First-principles data

Task: estimate the r2SCAN+rVV10 result for KTl2Ag3S3 in P21/m.
Answer: mean atomic volume 25.0 Å^3/atom

Q: What does r2SCAN give for cesium telluride (Cs2Te) in P4_2/mnm?
A: The mean atomic volume is 73.4 Å^3/atom.